r²SCAN predicts that ZnTi2V2N3 [P6_3/mmc, no. 194] has a density of 5.94 g/cm³, a cohesive energy of 5.68 eV/atom and a states at Fermi level of 0.201 per eV per atom.